GaMgZn (#187), lithium incorporated on the zinc sublattice, 1 in 12 / r2SCAN+D3(BJ) / N(E) within ~0.4 eV of EF: 0.264 states/eV per atom
CoGaZr4 (#124), neutral cobalt monovacancy, 24-atom cell / BEEF-vdW / N(E) within ~0.4 eV of EF: 1.318 states/eV per atom